Task: estimate the DFT (PBE) result for a β-gallium oxide(110) slab (12.0 Å thin film) (remark: doubtful: the cells may differ in a second way, such as a distortion that only some of them made, so their differences needn't come from the stated change).
Answer: surface formation energy 1.33 J/m²

Q: What does DFT (r2SCAN) give for zinc aluminum selenide [C2, No. 5] (remark: doubtful)?
A: The orientationally averaged effective hole mass (harmonic average) is 0.542 m0.

In the lab, TaAl3 (phase not stated) shows a work function of 3 eV (1500 K, approximate).
Task: estimate the RPBE result for a D022 tantalum trialuminide(100) slab (7.7 Å thin film).
Answer: E_vac − E_F 4.02 eV

Q: What does vdW-DF-cx give for Fe substituting for Mo in WMoSSe3 [Pmn21] (1 in 4)?
A: The total spin magnetic moment of the cell is 2 Bohr magnetons and the maximum atom-resolved spin moment is 2.098 Bohr magnetons.

Task: estimate the HSE06@PBE result for an AgAsO2(001) slab [C2, No. 5] (6.3 Å thin film).
Answer: calculated band-gap energy 3.53 eV

Q: What does DFT (r2SCAN) give for a LuGaO3(11-20) slab [R3c, No. 161] (8.1 Å thin film)?
A: The surface formation energy is 1.36 J/m².

Q: What does DFT (PBEsol) give for a neutral missing Ru atom (v_Ru) in BaRuNiAs2 [I-4m2, No. 119] (simulation box of 25 atoms)?
A: The near-Fermi-level density of states (DOS, window half-width ≈ 0.4 eV) is 0.663 states/eV per atom.

Q: What does DFT (r2SCAN) give for a neutral Sn-on-Se antisite defect (Sn_Se) in stannite-type Cu2HgSnSe4 (simulation box of 32 atoms)?
A: The average outward breathing displacement of the defect's nearest neighbours is 0.104 Å and the maximum atomic displacement in the host lattice is 0.418 Å.

Task: estimate the revTPSS result for a 2D slab of 2H-tungsten ditelluride (N = 3 layers).
Answer: electron affinity 3.75 eV

Q: What does PET-OMat-S (machine-learned potential) give for ZrNiSi2 [Pmn2_1, No. 31]?
A: The E_f is -0.63 eV/atom.

Task: estimate the PET-MAD-S 1.6+D3(BJ) (machine-learned potential) result for a neutral Se-on-Sb antisite (5-fold site) in Sb2Se3 [Pnma] (40-atom cell, Se-rich).
Answer: defect formation energy 0.92 eV

Q: What does DFT (PBEsol) give for a B substitutional on C (B_C) (next to 4 Si) in NbSi4C5 [Cm, No. 8] (1-in-25 replacement)?
A: The near-Fermi-level density of states (DOS, window half-width ≈ 0.4 eV) is 0.205 states/eV per atom.

Task: estimate the PET-OMAD-S (machine-learned potential) result for In3GaSc2N6 [Cm, No. 8].
Answer: G_H 51.49 GPa, modulus of elasticity (Hill average) 137.8 GPa and maximum zone-centre vibrational frequency of the computational cell 626.9 cm-1

Q: What does GLLB-SC give for a 2D slab of 2H-WSSe (N = 2 layers) (remark: doubtful)?
A: The electron effective mass is 0.62 m0.

Task: estimate the DFT (PBEsol) result for an ordered Ge0.75Si0.25(11-20) slab [P3m1, No. 156] (film thickness: 9.9 Å, termination: H).
Answer: nucleus-to-nucleus film thickness excluding hydrogen atoms 7.932 Å and smallest separation between two non-hydrogen atoms 2.393 Å

Q: What does LDA+U give for an ordered Hf0.5Ti0.5O2(100) slab [I-4m2, No. 119] (5.9 Å thin film)?
A: The electron affinity is 3.99 eV.

Task: estimate the DFT (PBE) result for ordered InP0.5Sb0.5 [P3m1, No. 156].
Answer: mean atomic volume 31.3 Å^3/atom

Task: estimate the DFT (PBE) result for a Cl substitutional on S (Cl_S) (site 1 of 2) in ordered SnS1.5Te0.5 [Ima2, No. 46] (1-in-12 replacement).
Answer: calculated highest occupied to lowest unoccupied eigenvalue gap 0.000 eV

Q: What does PBE0@PBE give for a sheet of In3GaTe2Se2 [Cm] (2 layers) (remark: doubtful)?
A: The ionisation energy is 5.92 eV.

Q: What does hybrid DFT (HSE06) give for AlBN2 [P3m1, No. 156]?
A: The calculated band-gap energy is 5.61 eV.

Q: What does DFT (PBEsol) give for a neutral Si vacancy (site 5 of 5) in NbW2GeSi5 [Cm] (27-atom cell)?
A: The near-Fermi-level density of states (DOS, window half-width ≈ 0.4 eV) is 0.357 states/eV per atom.

Task: estimate the DFT (r2SCAN) result for CoNi3Si8 [Cmmm, No. 65].
Answer: near-Fermi-level density of states (DOS, window half-width ≈ 0.4 eV) 0.190 states/eV per atom

Q: What does HSE06+D3(BJ) give for the (11-20) surface of Ga2SiTe [P3m1] (6.2 Å film)?
A: The electron affinity is 4.26 eV.

Task: estimate the DFT (PBE) result for a Cd6S3TeSe2(10-10) slab [P31m, No. 157] (19.5 Å thin film).
Answer: ionisation energy 5.58 eV